W₄HfSe₁₀ in P3̄m1 by rMS-RPBEl → D(E) averaged from about 0.4 eV below to about 0.4 eV above EF 0.432 states/eV per atom
Sn₂VHfS₈ in P3m1 by r2SCAN+D3(BJ) → D(E) averaged from about 0.4 eV below to about 0.4 eV above EF 0.234 states/eV per atom, spin polarization around the Fermi energy 84.41 %, largest local spin magnetic moment μ_spin 1.377 μB
Ti₇Nb₆ in R3̄m by HSE06 (remark: doubtful: it relaxed to a cell whose proportions differ from the given one's by over 8%) → D(E) averaged from about 0.4 eV below to about 0.4 eV above EF 0.987 states/eV per atom
Nb₂CrHfC₄ in C2/m, collinear AFM, moments changing sign from one (110) plane to the next by MS-PBEl → D(E) averaged from about 0.4 eV below to about 0.4 eV above EF 0.310 states/eV per atom, largest local spin magnetic moment μ_spin 2.220 μB
CoAl₂Nb in I4/mmm, non-spin-polarized by rMS-RPBEl → D(E) averaged from about 0.4 eV below to about 0.4 eV above EF 1.076 states/eV per atom
Pd4Ir4Si3Ge in I4mm by GGA-PBEsol → D(E) averaged from about 0.4 eV below to about 0.4 eV above EF 0.551 states/eV per atom
BiPd₆Ca in Cmmm, Cmmm configuration by HSE06 → D(E) averaged from about 0.4 eV below to about 0.4 eV above EF 0.267 states/eV per atom
In₈N₄P₂SbAs in Cm by r²SCAN → D(E) averaged from about 0.4 eV below to about 0.4 eV above EF 0.113 states/eV per atom
TaCr2Mo8 in C2/m by HSE06 → D(E) averaged from about 0.4 eV below to about 0.4 eV above EF 0.431 states/eV per atom
Pt2PdFe9 in P4/mmm, -0.5% uniaxial strain along [001] by GGA-PBEsol → D(E) averaged from about 0.4 eV below to about 0.4 eV above EF 1.188 states/eV per atom, spin polarization around the Fermi energy -37.98 %, largest local spin magnetic moment μ_spin 2.662 μB
RhCo₂Nb₃ in Cm, P = 12 GPa by optPBE-vdW → D(E) averaged from about 0.4 eV below to about 0.4 eV above EF 1.067 states/eV per atom
Ir3Fe3Pd in Cmcm, at 6 GPa by GGA-PBEsol → D(E) averaged from about 0.4 eV below to about 0.4 eV above EF 1.162 states/eV per atom, largest local spin magnetic moment μ_spin 2.445 μB
Fe2Co2Cu5Au3 in Cm by GGA-PBEsol → D(E) averaged from about 0.4 eV below to about 0.4 eV above EF 0.643 states/eV per atom, spin polarization around the Fermi energy -51.10 %, largest local spin magnetic moment μ_spin 2.777 μB
SnZr₃Se₆Te₂ in P1 by r2SCAN+D3(BJ) → D(E) averaged from about 0.4 eV below to about 0.4 eV above EF 0.197 states/eV per atom
Pd2AuSn in Pmmm, on the lattice of Pd2CuSn by r2SCAN-L → D(E) averaged from about 0.4 eV below to about 0.4 eV above EF 0.457 states/eV per atom
In₅Ru₆P in Immm, in the Ru₆Al₅P lattice by GGA-PBEsol → D(E) averaged from about 0.4 eV below to about 0.4 eV above EF 0.602 states/eV per atom
GaMo in I4₁/amd, in the CrGa lattice by r²SCAN → D(E) averaged from about 0.4 eV below to about 0.4 eV above EF 0.629 states/eV per atom
Y6Cu6InGe2 in C2/m by HSE06 → D(E) averaged from about 0.4 eV below to about 0.4 eV above EF 0.471 states/eV per atom
Ti₁₀Si₆C in P3̄1m by r²SCAN → D(E) averaged from about 0.4 eV below to about 0.4 eV above EF 0.649 states/eV per atom
zinc diarsenide (ZnAs₂) in Pa3̄ by r2SCAN+D4 → D(E) averaged from about 0.4 eV below to about 0.4 eV above EF 0.507 states/eV per atom
Sc₅GeSeS₄ in C2/m, (010) biaxial strain, ε = +2.4% by HSE06 → D(E) averaged from about 0.4 eV below to about 0.4 eV above EF 0.192 states/eV per atom, energy relative to the unstrained structure 12.72 meV per atom, mean in-plane normal stress in the tension-positive convention 3.967 GPa
HfMn3Ga8 in P3m1, at 3 GPa by WC → D(E) averaged from about 0.4 eV below to about 0.4 eV above EF 0.479 states/eV per atom, spin polarization around the Fermi energy -3.83 %, largest local spin magnetic moment μ_spin 3.523 μB
C₁₂H₁₂Br₂Cl₂AuN₂ in P1̄ by rVV10 → D(E) averaged from about 0.4 eV below to about 0.4 eV above EF 0.091 states/eV per atom
ZrHf₄S₉Te in P3m1 by HSE06+D3(BJ) → D(E) averaged from about 0.4 eV below to about 0.4 eV above EF 0.148 states/eV per atom
SnZrTe₁₀ in Amm2, P = 8 GPa by MS-B86bl → D(E) averaged from about 0.4 eV below to about 0.4 eV above EF 0.431 states/eV per atom
Mn2Ti3AlS8 in R-3m by r²SCAN → D(E) averaged from about 0.4 eV below to about 0.4 eV above EF 0.410 states/eV per atom, spin polarization around the Fermi energy -90.54 %, largest local spin magnetic moment μ_spin 4.218 μB
MoW₂NbS₈ in P3m1 by LDA → D(E) averaged from about 0.4 eV below to about 0.4 eV above EF 0.201 states/eV per atom
Ti₂TaHfO₈ in C2/m by MS-B86bl → D(E) averaged from about 0.4 eV below to about 0.4 eV above EF 0.211 states/eV per atom, spin polarization around the Fermi energy 82.50 %, largest local spin magnetic moment μ_spin 0.436 μB
μ-Ni₆Ta₇ by GGA-PBEsol → D(E) averaged from about 0.4 eV below to about 0.4 eV above EF 0.933 states/eV per atom
TiNb₂Sr₃O₉ in P3̄m1 by r²SCAN → D(E) averaged from about 0.4 eV below to about 0.4 eV above EF 0.225 states/eV per atom, Voigt–Reuss–Hill shear modulus 100.8 GPa, modulus of elasticity (Hill average) 256.3 GPa, elastic modulus C11 314.8 GPa, elastic modulus C12 114.5 GPa, elastic modulus C13 130.7 GPa
PtSnVSe₆ in Cm, collinear AFM, moments changing sign from one (001) plane to the next by r2SCAN+D3(BJ) → D(E) averaged from about 0.4 eV below to about 0.4 eV above EF 0.469 states/eV per atom, largest local spin magnetic moment μ_spin 1.641 μB
HgCuAgGeSe₄ in Ama2 by r²SCAN → D(E) averaged from about 0.4 eV below to about 0.4 eV above EF 0.390 states/eV per atom, ΔE relative to the I4̄ configuration 81.88 meV per atom